First-principles data

Q: What does r²SCAN give for Sr3Cu2TaO9 (strontium copper tantalum oxide) in P-3m1?
A: The C11 is 274 GPa, the C12 is 103 GPa, the C13 is 95.8 GPa, the C33 is 281 GPa, the C44 is 79.9 GPa and the C14 is 10.0 GPa.